Q: What does HSE06 on r²SCAN+rVV10 geometries give for B-doped wurtzite AlN with B on 8.33% of cation sites ((0001) film at +1% biaxial strain, one quasi-random Al44B4N48 cell, uniform polarization reversal through the layered hexagonal structure)?
A: The calculated energy band gap (at the transition state) is 4.77 eV.